Computed values

crystal & symmetry & case & method & result & lab value \\
\hline
carbon & Fd$\bar{3}$m & - & hybrid DFT (HSE06) & calculated least direct gap 7.02 eV & smallest direct gap = 7.4 eV (diamond, 298 K) \\
LiSbS$_2$ & Pnma & - & r2SCAN+D4 & net moment 0.0 μB per atom & - \\
Li$_{10}$Hg$_2$S$_7$ (lithium mercury sulfide) & Cm & - & DFT (r2SCAN) & energy of formation -1.2 eV per atom & - \\
iron(III) sulfide & Cmc2$_1$ & - & r2SCAN+rVV10 & density 3.34 g/cm³; energy above competing phases 116 meV/atom; cohesive energy 4.26 eV/atom & Fe2S3 (phase not stated): density = 4.3 g/cm³ (given as specific gravity) \\
Ba$_2$BiRhN$_2$ (barium bismuth rhodium nitride) & P4/mmm & - & hybrid DFT (HSE06) & calculated band gap 0.0 eV & - \\
Y13Rh4Sb9Te4 & P-1 & - & DFT (r2SCAN) & density 6.33 g/cm³; energy above competing phases 44 meV/atom; cohesive energy 4.89 eV/atom; states at Fermi level 0.11 per eV per atom & - \\
Bi4O4TeCl & Cmmm & - & r2SCAN+rVV10 & energy of formation -1.1 eV per atom & - \\
Ta-Ir compound TaIr$_7$ & P4/mmm & - & DFT (r2SCAN) & energy of formation -0.3 eV per atom & - \\
FeSi-type chromium monosilicide & - & nonmagnetic calculation & DFT (r2SCAN) & energy of formation -0.1 eV per atom & CrSi (P213): formation enthalpy = -15 kcal/mol (298 K) \\
Li$_2$TlAlO$_4$ (lithium thallium aluminum oxide) & I$\bar{4}$2m & - & DFT (r2SCAN) & bulk modulus 87 GPa & - \\
lanthanum tantalate & C2/c & - & DFT (r2SCAN) & energy of formation -3.5 eV per atom & - \\
NH$_4$SnN$_2$I$_3$ & R3m & start: HSE06 & G0W0 from HSE06 & least direct gap by G0W0 from HSE06 3.62 eV; excess of the least direct gap over the band gap by G0W0 from HSE06 0.00 eV & - \\
YGaI$_6$ (yttrium gallium iodide) & R3 & (0001) surface plane & r2SCAN+rVV10 & surface energy 0.1 J/m² & - \\
palladium(II) fluoride & Pbcn & - & a study of an altermagnet's splitting in HSE06 (with r2SCAN's k-mesh correction) & mean altermagnetic splitting in HSE06 0.038 eV & - \\
NiMo3Te4 & P-1 & - & DFT (PBE) & net moment 0.0 μB per atom & - \\
CuGaS2 & Cm & - & DFT (r2SCAN) & net moment 0.0 μB per atom & - \\
Lu$_4$B$_2$O$_9$ & P2$_1$/c & - & hybrid DFT (HSE06) & volume 12 Å³ per atom & - \\
EuSeO$_4$ & I4$_1$/a & - & r2SCAN+U, with Eu²⁺ and U = 5 eV & band gap with the 4f electrons by r2SCAN+U 1.47 eV & - \\
Co-Pd-Be compound CoPd$_2$Be$_3$ & P4/mmm & - & DFT (r2SCAN) & energy of formation -0.4 eV per atom & - \\
monoclinic Cs4CrReP4 & C2/m & - & r2SCAN+rVV10 & volume 32 Å³ per atom & - \\
ZrCuSiAs-type LaZnAsO & - & gap: G0W0, wavelength: 808, thickness: 500 & an independent-particle absorption spectrum (r2SCAN, shifted to G0W0's gap) & calculated height of the onset of absorption above the band gap 1.21 eV; refractive index at 808 nm 2.99; birefringence at 808 nm 0.205 & - \\
WIrSi (tungsten iridium silicide) & Pnma & - & DFT (PBE) & volume 14 Å³ per atom & - \\
Li$_4$Cr$_3$VO$_8$ (lithium chromium vanadium oxide) & C2/m & - & r2SCAN+U & energy of formation -2.4 eV per atom & - \\
KLiF$_2$ (potassium lithium fluoride) & P4/nmm & - & hybrid DFT (HSE06) & calculated least direct gap 9.14 eV & - \\